Simulation summary

surface step AlH₂(N(CH₃)₂)* → AlH(N(CH₃)₂)* + H* on the Mo(110) surface
functional: optB88-vdW//rev-vdW-DF2
remark: the same calculation in rev-vdW-DF2 missed its lab check
activation barrier relative to the adsorbed reactant: 0.03 eV
apparent activation barrier, referenced to the gas-phase reactant: -3.05 eV

reaction Ru(chd)(CO)* → Ru(CO)* + chd* on Ru(0001), chd: 1,3-cyclohexadiene
functional: r2SCAN+rVV10//rev-vdW-DF2
remark: the same calculation in rev-vdW-DF2 missed its lab check; close to its periodic image, so may depend on the cell's size; DFT didn't follow the whole path
activation barrier relative to the adsorbed reactant: 0.84 eV

C₂H₂* dissociation to 2 CH* on Rh(111) pre-covered with 15.9 Zn atoms/nm², 1.01 nm² cell
functional: r2SCAN+rVV10//rev-vdW-DF2
remark: the same calculation in rev-vdW-DF2 missed its lab check on clean surfaces' barriers; the saddle has no imaginary mode on a rigid slab; the slab's lower magnetic state isn't used
activation barrier relative to the adsorbed reactant: 2.34 eV
reverse reaction barrier with respect to separately adsorbed products: 0.29 eV
apparent activation barrier, referenced to the gas-phase reactant: 1.41 eV

the reaction CH3CH2CH2CH* → CH3CH2CH2C* + H* on Ir(111)
functional: optB88-vdW//rev-vdW-DF2
remark: the same calculation in rev-vdW-DF2 missed its lab check; the saddle is mainly another motion than the bond's breaking
activation barrier relative to the adsorbed reactant: 0.09 eV